Calculated properties

[r2SCAN] amorphous Cu46Zr46Al8 (remark: a learned potential made the glass; this method failed its lab check): total thermal conductivity at 100 K = 1.89 W/m-K, total thermal conductivity at 150 K = 2.67 W/m-K, total thermal conductivity at 200 K = 3.42 W/m-K, total thermal conductivity at 250 K = 4.15 W/m-K, total thermal conductivity at 400 K = 6.35 W/m-K, total thermal conductivity at 500 K = 7.82 W/m-K
[r²SCAN+rVV10] In₂₁.₂Si₉.₇Al₅Zn₂.₇O₆₁.₄ glass (remark: a learned potential made the glass): mean Born charge of Al = 2.80 e, mean Born charge of In = 3.20 e, mean Born charge of O = -1.94 e, mean Born charge of Si = 3.24 e, mean Born charge of Zn = 2.10 e
[r2SCAN] Al₁₁.₃Zr₁₀.₂Hf₉.₅Ti₄.₂O₆₄.₈ glass (remark: a learned potential made the glass): static relative permittivity ε_r = 17.699
[r²SCAN+rVV10] Si₁₆.₆P₈.₆B₈O₆₆.₈ glass (remark: a learned potential made the glass; the cells have voids): optical dielectric constant = 2.21, total static dielectric constant = 4.09